First-principles data

Mo (Im-3m), kink in the step along [1-11] on the (110) surface, unreconstructed, from the vicinal (13 11 -4) and (11 7 -2) surfaces with kinks 9.0 and 7.2 Å apart and terraces 9.2 and 8.6 Å wide, mean of its two sorts of kink; RPBE on rescaled PBEsol geometries (remark: the same calculation in r2SCAN+rVV10 missed its lab check); kink creation energy 265 meV; average distance between independent, thermally generated kinks as estimated at 25 °C 4000 nm; average distance between independent, thermally generated kinks as estimated at 200 °C 90 nm; average distance between independent, thermally generated kinks as estimated at 400 °C 13 nm
Cu (Fm-3m, cubic), kink in a densely packed, square-faceted step of type A on the (111) facet, unreconstructed, from the vicinal (9 7 13) surface with kinks 6.3 Å apart and terraces 8.5 Å wide; RPBE on rescaled PBEsol geometries (remark: the same calculation in r2SCAN+rVV10 missed its lab check); kink creation energy 111 meV; average distance between independent, thermally generated kinks as estimated at 25 °C 9.8 nm; average distance between independent, thermally generated kinks as estimated at 200 °C 2.2 nm; average distance between independent, thermally generated kinks as estimated at 400 °C 1.1 nm